{"compound": "monoclinic SbSc5Te5", "space_group": "#8", "method": "rev-vdW-DF2", "volume [Å³/atom]": 26.7}